Calculated properties

When H in place of one Si atom in the top plane of the Si/Ti-terminated TiSi(210) surface (axes b < c < a, H sits at the side of the vacancy, whose formation is included) is calculated with r2SCAN+rVV10 on rescaled rev-vdW-DF2 geometries (remark: the same calculation in rev-vdW-DF2 missed its lab check on pure metals), the substitutional energy of H in place of Si (H from ½ H2 gas, Si to bulk Si) is 1.69 eV and the solute segregation energy (zero at the corresponding site 5.0 Å deep, negative where this site is more stable) is -0.25 eV.

When the reaction Al* + F* + SiH4(g) → AlH* + SiH3F(g) at a top Al atom (originally bonded to 6 F) on six-coordinate site of α-AlF3(01-12) (1.92 nm² surface cell) is calculated with RPBE//r2SCAN+rVV10 (remark: not checked against measurements), the reaction energy ΔE for taking up the ligand is 0.69 eV.

When the Co(Al) defect in aluminum nitride (AlN) (total magnetic moment 4 μB for q = 0 and 3 μB for q = -1) is calculated with HISS, the mass-weighted structural difference ΔQ = (Σ m_i ΔR_i²)^½ between charge states 0 and -1 is 0.84 amu^½ Å and the ΔR_max between charge states 0 and -1 is 0.11 angstrom.

We ran DFT (LDA) on a bilayer of ZrSSe (Se-Zr-S from the bottom) on GaSe sliding from AbbA BaC to AbbA CbA stacking (stacking written from the bottom layer up, anion sites capitalized, lattice mismatch fully accommodated by strain) (remark: not checked against measurements) and found that its a is 3.683 angstrom, its shift in the vacuum electrostatic potential step, Δ(V_above − V_below) is -91.7 mV, its 2D ferroelectric polarization (half the magnitude of the out-of-plane dipole change per area on switching) is 0.406 pC/m, its interlayer sliding barrier from the AbbA CbA stacking is 31.79 meV per unit cell, its sliding barrier per area (out of AbbA CbA stacking) is 2.706 meV/Å² and its interlayer sliding barrier out of the AbbA BaC stacking is 5.39 meV per unit cell.